First-principles data

We ran N12-SX on IrSbTe in P2₁3 and found that its computed Eg (direct) is 1.704 eV.
We ran r²SCAN on TiAg₄ (100) in I4/m (d_slab = 6.4 Å) and found that its average nearest-neighbor distance is 2.815 Å, its film thickness measured between the outermost atomic centers is 5.718 Å and its shortest interatomic distance is 2.799 Å.
We ran r²SCAN-L on NbV₅C₄ in P4/m and found that its heat of formation is -0.3 eV/atom.
We ran r²SCAN on neutral interstitial N in WRh₃ in C2/m (32-site supercell, μ_Rh at the Rh-rich limit) and found that its formation energy is 1.1 eV.
We ran HSE06+D3 on a sheet of HgTeCl in P-1 (1 layer) and found that its computed VBM–CBM gap is 2.1 eV.
We ran r²SCAN+D4 on a neutral Te-site vacancy (next to 2 Ga and 1 In) in InGaTe₃ in P1 (30-atom host supercell, chemical potentials taken from the elemental phases) and found that its formation energy is 2.4 eV.
When In₂Se (0001) in P6₃/mmc (d_slab = 16.9 Å) is calculated with PET-OMat-S (machine-learned potential), the surface formation energy is 0.2 J m⁻².
When In₃Al₂Sb₅ (100) in Imm2 (d_slab = 4.5 Å) is calculated with HSEsol, the computed VBM–CBM gap is 1.8 eV.
We ran r²SCAN on Ge at the Si position in Sr₂RuRhSi₂ in P-4m2 (Ge doping level: 25%) (remark: doubtful: it relaxed to a cell whose proportions differ from the given one's by over 8%) and found that its density of states N(E) averaged over approximately EF ± 0.4 eV is 0.519 states/eV per atom.
When a neutral Al-site vacancy (next to 4 Al, 4 Pt and 4 W) in WPtAl in I-4m2 (calculated in a cell of 24 atoms) is calculated with HSE, the density of states N(E) averaged over approximately EF ± 0.4 eV is 0.394 states/eV per atom.
When Al at the Si position (next to 2 Hf, 2 Mo and 2 Pt) in HfMoPt₄Si₆ in Pm (site fraction 1/12) is calculated with HSE, the substitutional energy is 0.5 eV.
When Co₃Cu₂Al₈ (110) in Cmmm (d_slab = 13.1 Å) is calculated with r²SCAN+rVV10, the electron work function is 4.3 eV.
When In₂Al₅GaTeSe₃S₄ in Cm is calculated with r²SCAN+D3(BJ) (remark: doubtful), the effective mass of electrons is 0.47 mₑ.
When CdSnPAs in P1 is calculated with r²SCAN, the lattice constant a is 6.035 Å, the unit-cell edge length b is 6.043 Å and the unit cell dimension c is 7.261 Å.
When Na₂CdSTe (11-20) in P3m1 (d_slab = 11.4 Å) is calculated with WC (remark: doubtful: it includes the strain energy of another functional's geometry), the surface formation energy is 0.4 J m⁻².
We ran MACE-MPA-0 (machine-learned potential) on the (110) surface of Fe5WSi4 in P4/mmm (7.7 Å film) and found that its surface formation energy is 2.0 J m⁻².
We ran r²SCAN on In₃Se₂S₂ in C2/m and found that its atomic volume is 24 Å³ per atom.
We ran GGA-PBEsol on Cd₃Hg₃S₂Se₄ in P1 and found that its atomic volume is 27 Å³ per atom.
We ran r²SCAN on YRu2CP in C2/c and found that its lattice constant a is 3.779 Å, its unit-cell edge length b is 10.97 Å and its unit cell dimension c is 7.025 Å.
We ran HSEsol on Ru₃Rh (100) in Imm2 (d_slab = 6.7 Å) and found that its electron work function is 4.6 eV.
We ran HISS on Ti₁₃Mo₁₃SiC₂₅ in R3 and found that its density of states N(E) averaged over approximately EF ± 0.4 eV is 0.054 states/eV per atom.
We ran HSE12s on Si at the Zn position in cubic ZnS (site fraction 1/16) (remark: doubtful) and found that its computed largest eigenvalue gap in the neighborhood of the Fermi level is 1.855 eV. Experiment gives undoped ZnS (zincblende, F-43m) a band gap of 3.8 eV (direct).
We ran GGA-PBEsol on the (100) surface of Au5Ag4In2 in Pbam (10.5 Å film) and found that its surface formation energy is 1.0 J m⁻².
When Pt at the Ir position in W₂Ru₅Ir in I4/mmm (site fraction 1/4) is calculated with HSE12s, the density of states N(E) averaged over approximately EF ± 0.4 eV is 0.584 states/eV per atom.